Task: estimate the r2SCAN+U result for Ni$_{2}$SrO$_{4}$ in P2$_{1}$/m (at 300 K).
Answer: median speed of heat-carrying phonons along the lowest-κ direction 2.7 km/s and τ$_{median}$ of heat carriers along the axis of smallest κ 8.9 ps

Task: estimate the r²SCAN result for Be$_{2}$Zn$_{2}$K$_{2}$Si$_{3}$O$_{11}$ in Imma (at 600 K).
Answer: heat-carrier mean free path (median) 10 nm, median group velocity of heat-carrying phonons 3.3 km/s and median lifetime of heat-carrying phonons 3.2 ps

Q: What does r2SCAN+rVV10 give for Al$_{2}$Se$_{2}$S in C2/m (at 300 K)?
A: The upper cut-off frequency enclosing 50% of the integrated spectral thermal conductivity κ(ω) for 100 nm grains is 65 cm⁻¹ and the upper cut-off frequency enclosing 90% of the integrated spectral thermal conductivity κ(ω) for 100 nm grains is 135 cm⁻¹.

Task: estimate the HSE06 with spin–orbit coupling result for p-type transport in GaGeSe in R-3m.
Answer: S (300 K, doping 1e+18 cm⁻³) 437 μV K⁻¹, S (300 K, doping 1e+19 cm⁻³) 249 μV K⁻¹, S (300 K, doping 1e+20 cm⁻³) 90 μV K⁻¹ and S (300 K, doping 1e+21 cm⁻³) 29 μV K⁻¹

Task: estimate the r2SCAN and r2SCAN+rVV10 result for CH3N4NaO2 in P21/c.
Answer: highest polar LO phonon frequency 3692 cm⁻¹

Q: What does HSE06 with spin–orbit coupling give for electrons in the conduction band of Sr$_{3}$Ga$_{3}$Ge$_{2}$NbO$_{14}$ in P321?
A: The S (600 K, doping 1e+18 cm⁻³) is -611 μV K⁻¹, the S (600 K, doping 1e+19 cm⁻³) is -414 μV K⁻¹, the S (600 K, doping 1e+20 cm⁻³) is -230 μV K⁻¹ and the S (600 K, doping 1e+21 cm⁻³) is -84 μV K⁻¹.

Task: estimate the r2SCAN with spin–orbit coupling result for CoGa3 in P42/mnm (remark: The undoped crystal's own electrons and holes change the coefficient by 10 μV/K or more up to 10²¹ per cm³ at 300 K, up to 10²¹ at 600 K and up to 10²¹ at 900 K, and the second set's often at heavier doping and lower temperature too. Those values, of which some even have their sign reversed, hang on the overlap, and on giving electrons and holes the same relaxation time).
Answer: relaxation-time-normalized electrical conductivity of the undoped crystal parallel to the a axis at room temperature 120 ×10¹⁸ per Ω m s, relaxation-time-normalized electrical conductivity of the undoped crystal parallel to the a axis at 600 K 120 ×10¹⁸ per Ω m s, relaxation-time-normalized electrical conductivity of the undoped crystal parallel to the a axis at 900 K 120 ×10¹⁸ per Ω m s, undoped electrical conductivity over relaxation time along the c axis at room temperature 140 ×10¹⁸ per Ω m s, undoped electrical conductivity over relaxation time along the c axis at 600 K 140 ×10¹⁸ per Ω m s and undoped electrical conductivity over relaxation time along the c axis at 900 K 140 ×10¹⁸ per Ω m s

Task: estimate the r2SCAN+rVV10 result for P$_{2}$S$_{7}$ in P2$_{1}$/c.
Answer: nearest-neighbour P–S distance 1.92 Å and d$_{NN}$(S–S) 2.05 Å

Task: estimate the r2SCAN+rVV10 result for Sn$_{2}$OF$_{2}$ in C2/m.
Answer: maximum phonon frequency 675 cm⁻¹, average phonon frequency 214 cm⁻¹, Debye temp. (from avg. phonon frequency) 411 K, maximum phonon gap 42 cm⁻¹, zero-point energy correction 39.9 meV atom⁻¹ and heat capacity per unit mass at constant volume and 298 K 0.380 kJ/(kg K)

Task: estimate the r2SCAN with spin–orbit coupling result for holes in Sb8Se3S9 in P-1 (remark: The undoped crystal's own electrons and holes change the coefficient by 10 μV/K or more up to 10¹⁸ per cm³ at 900 K, and the second set's often at heavier doping and lower temperature too. Those values hang on the gap, and on giving electrons and holes the same relaxation time. r2SCAN usually makes a gap too narrow. In the DFT code and without spin-orbit coupling, HSE06 gives these bands a gap of 1.68 eV).
Answer: S (300 K, doping 1e+18 cm⁻³) 576 μV K⁻¹, S (300 K, doping 1e+19 cm⁻³) 379 μV K⁻¹, S (300 K, doping 1e+20 cm⁻³) 193 μV K⁻¹ and S (300 K, doping 1e+21 cm⁻³) 62 μV K⁻¹

Q: What does r2SCAN+U give for ZrMnO$_{3}$ in R3c (at 300 K)?
A: The cubic anharmonic force as a percentage of the harmonic force at classical thermal displacements is 15, the percentage contribution of four-phonon processes to the scattering of heat-carrying phonons is 8 and the percentage contribution of tunneling to thermal conductivity is 6.

Task: estimate the HSE06 with spin–orbit coupling result for electrons in YNbPd2Sn2 in Pmn21.
Answer: S (900 K, doping 1e+18 cm⁻³) -152 μV K⁻¹, S (900 K, doping 1e+19 cm⁻³) -313 μV K⁻¹, S (900 K, doping 1e+20 cm⁻³) -282 μV K⁻¹ and S (900 K, doping 1e+21 cm⁻³) -116 μV K⁻¹